{"formula": "interstitial H in amorphous In-Sn-Zn-O with an In:Sn:Zn atomic ratio of 4:1:1", "case": "simulation cell of 150 atoms, sample ID 2", "xc": "DFT-r2SCAN", "remark": "a learned potential made the glass; not checked against measurements", "mean energy over all O sites, relative to the most stable form found (charge +1) [eV]": 0.80, "standard deviation of the energy over all O sites (charge +1) [eV]": 0.38}
{"formula": "the reactant complex of the gas-phase abstraction AlCl3 + GeH3 → AlCl2 + GeH3Cl", "case": "doublet", "xc": "ωB97X-D3(BJ)", "Al-Cl distance (bond that the reaction breaks) [Å]": 2.09, "Al-Cl Mayer bond order (bond that the reaction breaks)": 1.19, "Ge-Cl distance (bond that the reaction forms) [Å]": 3.62, "Ge-Cl Mayer bond order (bond that the reaction forms)": 0.04}
{"formula": "clean AlSb (110) facet", "case": "reaction H2O(g) → OH* + H* (dissociative adsorption; OH goes to the Al atom and H to the Sb atom) at two bonded surface atoms (bare Al and bare Sb), in-plane supercell area 1.61 nm²", "xc": "HSE06-D3(BJ)//r2SCAN+rVV10", "remark": "not checked against measurements", "adsorption energy before reaction (negative if bound) [eV]": -1.19, "reaction energy (from the separated reactants to the product) [eV]": -0.83}
{"formula": "the aqueous cleavage of the Si-Si bond of Si(OH)3-Si(GeH3)3 (a cluster model of SiGe) by OH⁻", "case": "3 further explicit waters, etchant at 1 mol/L, associative path", "xc": "ωB97M-V/SMD//B3LYP-D4", "remark": "this method missed its lab check", "Gibbs energy of the reactant complex relative to the separated reactants (25 °C) [kJ/mol]": -18.6, "Gibbs energy of the first transition state relative to the separated reactants (Si-O forms and H transfer, 25 °C) [kJ/mol]": 35.8, "Gibbs energy of the first intermediate relative to the separated reactants (adduct, 25 °C) [kJ/mol]": 4.9, "Gibbs energy of the second intermediate relative to the separated reactants (with the bond broken and a new group on the center, 25 °C) [kJ/mol]": -52.2, "Gibbs energy of the third transition state relative to the separated reactants (H transfer, 25 °C) [kJ/mol]": -27.3, "Gibbs energy of the product complex relative to the separated reactants (25 °C) [kJ/mol]": -106.6}
{"formula": "ferroelectric LiNbO3", "sg": "R3c", "case": "Pt on Nb's site", "xc": "DFT-r2SCAN", "remark": "the spin is unsure", "unpaired electrons (charge +5)": 0.0, "unpaired electrons (charge +4)": 1, "unpaired electrons (charge +3)": 2, "unpaired electrons (charge +2)": 3, "unpaired electrons (charge +1)": 2, "unpaired electrons (charge 0)": 1}
{"formula": "reaction MoI₄* + SiCl₃* → MoI₃* + SiCl₃I* on Mo/Si-terminated tetragonal MoSi₂(110)", "xc": "RPBE//rev-vdW-DF2", "activation barrier from the separately adsorbed reactants [eV]": 0.99}
{"formula": "C", "sg": "Fd-3m, cubic", "case": "Be_C-Be_C complex, 0 charge state, spin-1, near-C_3v symmetry", "xc": "DD-PBE0 on HSE06 geometries", "remark": "such values missed their lab check; not corrected for spin contamination", "zero-field splitting D (spin-spin part only) [MHz]": 1639, "size of the zero-field splitting E (spin-spin part only) [MHz]": 0.00}
{"formula": "Si₃N₄/GaN system (polar GaN orientations)", "case": "N atom (bonded to 2 Si at 1.68 to 1.72 Å and 1 Ga at 1.91 Å; 2.7 Å from the defect's centre; 1.1 Å into the amorphous Si3N4 from the interface at the Ga face (0001) of GaN) at an N dangling bond (backed by two Si and one Ga) (charge -1; 1.2 Å into the amorphous Si3N4 from the interface at the Ga face (0001) of GaN) in a stack", "xc": "HSE06 ΔSCF", "remark": "atoms' shifts narrowly missed their lab check; one small model of the interface; includes this model's interface dipole", "core-level N 1s binding-energy shift (relative to the mean line inside the GaN without the defect) [eV]": -1.17}